Calculated properties

At the DFT-LDA level, PdCoPt3Ni3 (P-4m2) shows a net magnetic moment of 0.59 μB/atom.

At the GGA-PBEsol level, CdMnSe2 (Cm, no. 8) (+2.25% uniaxial strain along [001]) shows a net magnetic moment of 0.00 μB/atom.